At the PBE+D3(BJ) level, Hf2Se3Te in Pm shows a volume of 25 Å^3/atom.